tetragonal Li2CrVO4 in I-4m2 by r2SCAN+U => calculated band gap 1.0 eV